First-principles data

[HSE06@PBE] LaYAl2O6 (#155), +1% uniaxial strain parallel to [0001]: computed energy band gap = 6.65 eV